Calculated properties

Crystal & Symmetry & System & Theory & Remark & Result \\
\hline
α-quartz silica & - & (N_O–Al_Si) defect complex, charge +1, spin 1/2, about C1 symmetry, nucleus: Si with 4 O at 1.59 to 1.65 Å, 4.19 Å from the atom with the most spin & PBEsol on HSE06 geometries & - & net spin on the atom (in its Voronoi cell) 0.002 electrons \\
amorphous In-Zn mixed oxide with a molar In-to-Zn ratio of 1:5 & - & O atom (bonded to 1 In and 3 Zn; 2.98 Å from the defect) at an O vacancy (charge +2; the missing O was bonded to 4 Zn; nearest metals Zn at 1.9 Å, Zn at 2.0 Å, Zn at 2.1 Å, Zn at 2.5 Å and Zn at 2.9 Å) & DFT (r2SCAN) & not checked against measurements; a learned potential made the glass; without the cell's charged background, about 0.2 eV higher per unit of positive charge; with the core hole its sign may differ & initial-state O 1s binding-energy shift (relative to its element's mean in the defect-free film) 0.29 eV; initial-state O 1s binding-energy shift (relative to the same atom without the defect) -0.01 eV \\
outward hopping of C at the Si termination of NiSi₂(111) & - & initial state: most stable subsurface site down to 2.58 Å, final state: most stable surface site, 2.0 C atoms nm⁻² & RPBE + harmonic transition-state theory on rescaled rev-vdW-DF2 geometries and vibrations & not checked against measurements & log10 of the rate constant in s⁻¹ (200 °C) 9.3; log10 of the rate constant in s⁻¹ (300 °C) 9.9; log10 of the rate constant in s⁻¹ (400 °C) 10.4 \\
Br–La pair (neutral atoms, isolated) & - & lowest state found, impact parameter b = 0, vs. Ecm & scalar-relativistic LDA & not checked against measurements & distance of closest approach (at 1 eV) 1.933 Å; distance of closest approach (at 3 eV) 1.874 Å; distance of closest approach (at 10 eV) 1.731 Å; distance of closest approach (at 30 eV) 1.518 Å; distance of closest approach (at 100 eV) 1.220 Å; distance of closest approach (at 300 eV) 0.939 Å \\
H-covered GaN(000-1) & - & reaction H* + H* → H2(g) (recombinative desorption) at two neighbouring top atoms (N-H and N-H), H on three top atoms in four, 1.05 nm² cell & RPBE//r2SCAN+rVV10 & not checked against measurements; its electronic state is in doubt & reaction energy (to the adsorbed products, before desorption) 4.57 eV; desorption energy of the gaseous product -0.04 eV \\
MnP-type nickel monosilicide & - & He diffusing interstitially, path: the lowest for long-range travel along one line & DFT (r2SCAN) & not checked against measurements & lowest principal value of the saddle's elastic dipole less the ground state's orientation average (positive if it expands the crystal) 2.4 eV; middle principal value of the saddle's elastic dipole less the ground state's orientation average (positive if it expands the crystal) 3.6 eV; highest principal value of the saddle's elastic dipole less the ground state's orientation average (positive if it expands the crystal) 6.2 eV \\
MoO₂I adsorbed on the Si-terminated Mo₅Si₃(110) surface & - & - & rev-vdW-DF2 & this method missed its lab check on binding energies & harmonic free energy of adsorption at 10 Pa (200 °C) -3.00 eV; harmonic free energy of adsorption at 10 Pa (300 °C) -2.69 eV; harmonic free energy of adsorption at 10 Pa (400 °C) -2.37 eV \\
Ru(0001)-(2×2) with 0.25 ML of O in hcp sites & - & C atom (bonded to 3 H and Hf, and to Ru of the surface) of intact adsorbed HfCp2Me2, surface coverage 0.99 nm⁻² & r2SCAN ΔSCF on r2SCAN+rVV10 geometries & not checked against measurements; at best metastable, as a reacted form is lower & core-level C 1s binding-energy shift (relative to C bonded to 3 H and Hf in gaseous HfCp2Me2, after adding the adsorbate-free surface's work function) 0.74 eV; initial-state part of the C 1s shift (relative to C bonded to 3 H and Hf in gaseous HfCp2Me2, after adding the adsorbate-free surface's work function) 3.04 eV; final-state (screening) part of the C 1s shift (relative to C bonded to 3 H and Hf in gaseous HfCp2Me2, after adding the adsorbate-free surface's work function) -2.30 eV \\
reaction Rh(Me-amd)(CO)2* → Rh(CH3NC(CH2)NCH3)(CO)2* + H* on Si-terminated MnP-type RhSi(011) (axes b < a < c) & - & Me-amd: N,N'-dimethylacetamidinate & r2SCAN+rVV10//rev-vdW-DF2 & the same calculation in rev-vdW-DF2 missed its lab check & activation barrier from the adsorbed reactant 1.15 eV; energy of the transition state relative to the gas-phase reactant -2.86 eV \\
single Ir adatom on free-standing pristine monolayer 1H-MoS₂ under 4% biaxial tensile strain & - & - & rev-vdW-DF2 on r2SCAN+rVV10 geometries & not checked against measurements; a trap on the path costs more to leave & barrier to pass through the sheet from where it lands 1.00 eV \\
the gas-phase dissociative electron attachment e⁻ + HNEt2 → CH3CH2NHCH2CH2⁻ + H & - & parent molecule: diethylamine & r2SCAN-D4//ωB97X-D3(BJ) & not checked against measurements & thermochemical threshold energy at 0 K 3.99 eV \\
gas-phase reaction WF5Cl → WF5 + Cl & - & - & r2SCAN-D4//PBE0-D3(BJ) & - & bond dissociation enthalpy at 298 K 359.0 kJ/mol \\
alpha-alumina & R-3c, No. 167 & (Cl_O–C_Al) defect complex, charge +2, atom: O with 1 C at 1.30 Å and 2 Al at 1.97 to 2.06 Å, 1.3 Å from the defect & HSE06 ΔSCF on r2SCAN geometries & such values missed their lab check & core-level O 1s binding-energy shift (relative to the perfect crystal) 3.15 eV \\
HF adsorbed on the Si-terminated CoSi₂(111) surface & - & - & detailed balance with unit sticking on rev-vdW-DF2 & this method missed its lab check on binding energies & log10 of the desorption rate constant in s⁻¹ (200 °C) 11.8; log10 of the desorption rate constant in s⁻¹ (300 °C) 12.0; log10 of the desorption rate constant in s⁻¹ (400 °C) 12.2 \\
amorphous 2:1:3 indium-gallium-zinc oxide & - & In atom (bonded to 5 O; 3.65 Å from the defect) at interstitial H (charge -1; as a hydroxyl; nearest metals Zn at 2.5 Å, Zn at 2.5 Å, Zn at 2.6 Å, In at 2.7 Å and In at 2.7 Å) & HSE06 on r2SCAN geometries & such values missed their lab check, which had only other elements; a learned potential made the glass; metals trap two of the electrons, and in HSE06 such forms are almost never as stable as charge +1; includes a lasting rearrangement of the glass; the sign means little, as η is near 1 & quadrupole coupling C_Q of ¹¹⁵In -243 MHz \\
LuMo6Se8 & R-3 & r2SCAN structure & r2SCAN + SOC + Boltzmann transport with a constant mean free path & the same calculation in r2SCAN missed its lab check; the mean Hall coefficient's sign depends on the scattering that is assumed; so anisotropic that a polycrystal's value can lie far from the mean & ordinary weak-field Hall coefficient at 295 K (negative if electron-like) (field along a) 9.61 ×10⁻¹⁰ m³/C; ordinary weak-field Hall coefficient at 295 K (negative if electron-like) (field along c) -20.4 ×10⁻¹⁰ m³/C; ordinary weak-field Hall coefficient at 295 K (negative if electron-like) (averaged over directions) -0.386 ×10⁻¹⁰ m³/C \\